First-principles data

AgAl9Pd5 (space group R3) by hybrid DFT (HSE06) => DOS within ~0.4 eV of EF 0.183 states/eV per atom, energy relative to the composition-weighted average of Ag2Al3 and Pd2Al3 in their P-3m1 forms -21.16 meV/atom
C3N4OZr8 (space group R-3m), germanium-for-carbon substitution (Ge_C), 1 out of 6 by HISS => DOS within ~0.4 eV of EF 0.222 states/eV per atom